Computed values

Task: estimate the rev-vdW-DF2 result for atomic H coadsorbed with 6.0 preadsorbed CO per nm² on Rh(111) (1.01 nm² cell).
Answer: net Bader charge on the adsorbate -0.14 e, work function change on adsorption 0.00 eV and highest harmonic wavenumber of the adsorbate 1138 cm-1

Q: What does rev-vdW-DF2 give for Ru(acac)2(CO)2 adsorbed on Ru(0001) precovered with 1.9 acac per nm² (1.59 nm² cell, acac: acetylacetonate)?
A: The net Bader charge on the adsorbate is -1.33 e, the work function change on adsorption is -0.75 eV and the highest harmonic wavenumber of the adsorbate is 3108 cm-1.

Task: estimate the r2SCAN+rVV10 result for SiMe4 adsorbed on bare α-Al2O3(0001) (coverage 0.73 per nm², intact).
Answer: net Bader charge on the adsorbate 0.01 e and vacuum level shift on adsorption -0.66 eV

Q: What does r2SCAN+rVV10 give for SiMe3F adsorbed on amorphous SiO2 with 4.1 OH per nm² (coverage 0.69 per nm², intact) (remark: one small patch, and a learned potential made the glass; the surface is metastable, as it has a lower form)?
A: The net Bader charge on the adsorbate is 0.01 e and the vacuum level shift on adsorption is -0.12 eV.

Task: estimate the r2SCAN+rVV10 result for CH4 adsorbed on fluorinated bixbyite In2O3(111), with 3.4 bridging F per nm² (coverage 0.56 per nm², intact).
Answer: net Bader charge on the adsorbate 0.01 e and vacuum level shift on adsorption -0.11 eV

Task: estimate the r2SCAN+rVV10 result for tBuOH adsorbed on hydroxylated monoclinic HfO2(-111), with 2.3 terminal OH and 2.3 bridging OH per nm² (coverage 0.76 per nm², intact).
Answer: net Bader charge on the adsorbate 0.02 e and vacuum level shift on adsorption -0.54 eV

Q: What does rev-vdW-DF2 give for AlF2 adsorbed on Mo(321)?
A: The net Bader charge on the adsorbate is -0.13 e, the work function change on adsorption (one adsorbate per 1.11 nm²) is 0.52 eV and the highest harmonic wavenumber of the adsorbate is 749 cm-1.

Task: estimate the r2SCAN+rVV10 result for Mo(NtBu)2(NMe2)2 adsorbed on W(110), with half a layer of O in threefold hollows (2×1) (coverage 0.59 per nm², intact).
Answer: net Bader charge on the adsorbate 0.26 e and work function change on adsorption -1.43 eV

Task: estimate the rev-vdW-DF2 result for Ti(HBr)NBr2 adsorbed on N/Ti-terminated TiN(100) (remark: a bond is so stretched that an adsorbate may be little more than its pieces; some starts fell apart, so it may be short-lived).
Answer: net Bader charge on the adsorbate -0.78 e, work function change on adsorption (one adsorbate per 1.07 nm²) 0.90 eV and highest harmonic wavenumber of the adsorbate 1585 cm-1

Q: What does rev-vdW-DF2 give for CH2CC(O)CHCCC adsorbed on the Ir (211) facet?
A: The net Bader charge on the adsorbate is -0.91 e, the work function change on adsorption (one adsorbate per 1.09 nm²) is 0.25 eV and the highest harmonic wavenumber of the adsorbate is 3099 cm-1.

Q: What does r2SCAN+rVV10 give for WOCl4/C54-TiSi2(001), clean surface (coverage 0.64 per nm², intact) (remark: the thin slab distorts; the surface is metastable, as it has a lower form)?
A: The net Bader charge on the adsorbate is -1.91 e and the work function change on adsorption is 1.27 eV.

Task: estimate the r2SCAN+rVV10 result for HNEtMe adsorbed on a free monolayer of MoS2 (coverage 0.72 per nm², intact).
Answer: net Bader charge on the adsorbate 0.03 e and vacuum level shift on adsorption -0.39 eV

Task: estimate the r2SCAN+rVV10 result for atomic F adsorbed on AlN(10-10), with one F on each top Al and one H on each top N (coverage 1.08 per nm²) (remark: a bond of the surface opens).
Answer: net Bader charge on the adsorbate -0.90 e, vacuum level shift on adsorption -0.06 eV and magnitude of the adsorbate's Hirshfeld spin moment 0.00 μB

Q: What does r2SCAN+rVV10 give for nitrogen adatom on a clean nickel (111) surface (coverage 1.20 per nm²)?
A: The net Bader charge on the adsorbate is -0.85 e, the work function change on adsorption is 0.18 eV and the magnitude of the adsorbate's Hirshfeld spin moment is 0.00 μB.

Task: estimate the rev-vdW-DF2 result for CH3N adsorbed on Si-terminated PtSi(011) (axes b < a < c) (remark: the surface itself rearranges).
Answer: net Bader charge on the adsorbate -1.36 e, work function change on adsorption (one adsorbate per 1.58 nm²) -0.36 eV and highest harmonic wavenumber of the adsorbate 2995 cm-1

Q: What does r2SCAN+rVV10 give for SiCl2 adsorbed on bare CoSi2(111), ending in a Si-Co-Si trilayer (coverage 0.91 per nm², intact)?
A: The net Bader charge on the adsorbate is 0.09 e and the work function change on adsorption is 0.00 eV.

Q: What does rev-vdW-DF2 give for Ta((CH3)3CN)(N(CH3)2) adsorbed on N-terminated ε-TaN(10-11)?
A: The net Bader charge on the adsorbate is -0.40 e, the work function change on adsorption (one adsorbate per 1.12 nm²) is -1.01 eV and the highest harmonic wavenumber of the adsorbate is 3024 cm-1.

Task: estimate the r2SCAN+rVV10 result for COS adsorbate on a clean RuAl(110) substrate (coverage 1.00 per nm², intact) (remark: at best metastable, as a reacted form is lower in r2SCAN+rVV10).
Answer: net Bader charge on the adsorbate -1.43 e and work function change on adsorption 0.24 eV

Q: What does rev-vdW-DF2 give for surface-bound CNH2 on (001)-oriented, Mo/N-terminated beta-phase Mo2N?
A: The net Bader charge on the adsorbate is -0.87 e, the work function change on adsorption (one adsorbate per 1.08 nm²) is -0.44 eV and the highest harmonic wavenumber of the adsorbate is 3410 cm-1.

Task: estimate the rev-vdW-DF2 result for cyclo[C(CHCH)CHCHCHCH](ads) on Co(0001).
Answer: net Bader charge on the adsorbate -0.92 e, work function change on adsorption (one adsorbate per 0.85 nm²) -1.07 eV and highest harmonic wavenumber of the adsorbate 3085 cm-1

Q: What does r2SCAN+rVV10 give for HfF4 adsorbed on hydroxylated anatase TiO2(001) with 4.7 × 10¹⁴ terminal OH per cm² (coverage 0.78 per nm², intact) (remark: the real surface's reconstruction is left out)?
A: The net Bader charge on the adsorbate is -0.10 e and the vacuum level shift on adsorption is 0.07 eV.

Q: What does r2SCAN+rVV10 give for AlMe2Cl adsorbed on bare α-MoO3(010) (coverage 0.77 per nm², intact) (remark: the gap nearly closes, so it's sensitive to the cell and method; at best metastable, as a reacted form is lower in r2SCAN+rVV10)?
A: The net Bader charge on the adsorbate is 0.23 e and the vacuum level shift on adsorption is 0.14 eV.

Task: estimate the r2SCAN+rVV10 result for SiH2(NHtBu)2 adsorbed on Si(100)-(2×1), with one Cl on each dimer atom (coverage 0.42 per nm², intact).
Answer: net Bader charge on the adsorbate 0.01 e and vacuum level shift on adsorption -0.01 eV

Task: estimate the r2SCAN+rVV10 result for HBr adsorbate on a clean NiAl(110) substrate (coverage 1.08 per nm², intact) (remark: at best metastable, as a reacted form is lower in r2SCAN+rVV10).
Answer: net Bader charge on the adsorbate -0.12 e and work function change on adsorption 0.40 eV